DFT results

We ran HSE06 with spin–orbit coupling on CB electrons in P₁₄Sr₃ (P2₁/c) and found that its Seebeck coefficient S at T = 900 K and doping concentration 1e+18 cm⁻³ is -744 μV K⁻¹, its Seebeck coefficient S at T = 900 K and doping concentration 1e+19 cm⁻³ is -546 μV K⁻¹, its Seebeck coefficient S at T = 900 K and doping concentration 1e+20 cm⁻³ is -348 μV K⁻¹ and its Seebeck coefficient S at T = 900 K and doping concentration 1e+21 cm⁻³ is -154 μV K⁻¹.